| Crystal | Symmetry | Functional | Spectral position of the reflectivity minimum [nm] | R_min at the reflectivity dip [%] |
|---|---|---|---|---|
| CoSn₂ | C2/m | DFT-r2SCAN | 460 | 51 |
| SrNbIr2Al | I-4m2 | DFT-r2SCAN | 720 | 42 |